Simulation summary

PET-OMat-S (machine-learned potential) gives tetragonal Nb<sub>5</sub>In (P4/mmm, No. 123) ((001) in-plane biaxial strain of +3.6%) an energy relative to the unstrained cell of 29.66 meV/atom and a mean in-plane stress, positive in tension of 6.625 GPa.
HSE12 gives Fr2WOCl5 (I4mm) (+1% biaxial strain in the (001) plane) an energy relative to the unstrained cell of 0.355 meV/atom and a mean in-plane stress, positive in tension of 0.120 GPa.
MACE-MPA-0 (machine-learned potential) gives orthorhombic MoPAs (Cmc2<sub>1</sub>, No. 36) (ε<sub>biax</sub> = -2.25% in the (001) plane, all other strains zero) an energy relative to the unstrained cell of 18.79 meV/atom and a mean in-plane stress, positive in tension of -9.353 GPa.
PET-OMat-S (machine-learned potential) gives tetragonal NbAu<sub>4</sub> (I4/m, No. 87) (under uniaxial strain of -1.6% in the [001] direction) an energy relative to the unstrained cell of 0.691 meV/atom and a uniaxial stress, positive in tension of -0.677 GPa.
SevenNet-0 (machine-learned potential) predicts that NaRhS2 (P-3m1) (+2% uniaxial strain along [11-20], other dimensions held) has an energy relative to the unstrained cell of 2.491 meV/atom and a uniaxial stress, positive in tension of 2.159 GPa.
PBEsol predicts that tetragonal K<sub>2</sub>Na<sub>2</sub>OSe (P4mm, No. 99) (ε<sub>biax</sub> = +1.6% in the (100) plane, all other strains zero) has an energy relative to the unstrained cell of 2.335 meV/atom and a mean in-plane stress, positive in tension of 1.008 GPa.
PBEsol gives K2Ca2BiAs (P4mm) (+0.75% biaxial strain in the (001) plane) an energy relative to the unstrained cell of 0.393 meV/atom and a mean in-plane stress, positive in tension of 0.233 GPa.
MACE-MPA-0 (machine-learned potential) gives cubic NbFe<sub>2</sub>In (Fm-3m, No. 225) ((110) in-plane biaxial strain of -1%) an energy relative to the unstrained cell of 2.957 meV/atom and a mean in-plane stress, positive in tension of -3.258 GPa.